When Mg2BaSb2 [P-3m1] is calculated with r2SCANh, the computed smallest direct gap is 2.40 eV, the computed E_g (with SOC) is 1.37 eV, the ρ is 4.40 g/cm^3 and the energy above the convex hull of competing phases is -115 meV per atom. When it is measured, the density is 4.47 g/cm³ (Al2CaSi2 type, X-ray density).
We ran PBE on YAgS2 [R-3m] and found that its formation energy per atom is -1.35 eV atom⁻¹.
When HgCsBrCl2 [P4/mmm] is calculated with HSE06, the computed band gap is 0.00 eV.
When Sn2CuBa [Cmcm] is calculated with PBE, the formation energy per atom is -0.45 eV atom⁻¹.
When SrBa2TeO6 [C2/m] is calculated with r2SCAN, the atomic volume is 15.9 A^3/atom.
We ran an optimally tuned hybrid with spin-orbit coupling on cubic BaCl2 and found that its computed band gap is 8.90 eV.
When HgSe [R-3] is calculated with HSE06, the computed band gap is 1.18 eV. In the lab, HgSe (F-43m) shows a band gap of 0.0 eV (zero-gap material).
We ran r2SCAN on Cr2La3Ca3N7 [R3] and found that its ρ is 5.29 g/cm^3, its energy above the convex hull of competing phases is 16 meV per atom and its atomization energy per atom is 5.13 eV atom⁻¹.
We ran r2SCAN on OsTc3 [P6_3/mmc] and found that its ρ is 14.21 g/cm^3, its energy above the convex hull of competing phases is -22 meV per atom, its atomization energy per atom is 6.79 eV atom⁻¹ and its density of states at the Fermi level is 0.85 per eV per atom.
We ran PBE on cryolite-type Na3DyCl6 [P21/c] (remark: 4f levels left out) and found that its computed band gap is 5.22 eV.
When VNbSe4 [P2/m] (double counting: fixed, kelvin: 600) is calculated with PBEsol+DMFT at 600 K with a fixed double counting, paramagnetic, the energy gap from paramagnetic DMFT is 0.0 eV, the mass enhancement m*/m from DFT+DMFT is 2.0, the DMFT electronic specific heat coefficient per formula unit is 26.1 mJ/(mol K²), the maximum single-axis long-lived local moment of the paramagnetic phase from DMFT is 1.2 μB and the largest unscreened (instantaneous) local moment along one axis within DMFT is 2.11 μB.
When Hg5KBr11 [C2/m] is calculated with r2SCAN+D3, the formation energy per atom is -0.72 eV atom⁻¹.
We ran r2SCAN on CaCoSiO4 [Pnma] and found that its formation energy per atom is -2.65 eV atom⁻¹.
When Ba2AuP [I41/amd] is calculated with r2SCAN, the ρ is 5.67 g/cm^3 and the atomization energy per atom is 3.72 eV atom⁻¹.
When LaPdGa6 [P4/mmm] is calculated with r2SCAN, the atomic volume is 19.0 A^3/atom.
When Sr2Mn2O5 [Pbam] is calculated with PBEsol+DMFT at 600 K, paramagnetic, the largest unscreened (instantaneous) local moment along one axis within DMFT is 3.95 μB, the maximum single-axis long-lived local moment of the paramagnetic phase from DMFT is 3.9 μB and the paramagnetic DFT+DMFT gap is 1.3 eV.